{"compound": "tetragonal BaRu2Ge2", "space_group": "No. 139", "method": "r2SCANh", "ΔE_f [eV/atom]": -0.56}
{"compound": "orthorhombic ZrNi2Zn3", "space_group": "No. 44", "method": "r2SCAN", "ΔE_f [eV/atom]": -0.34}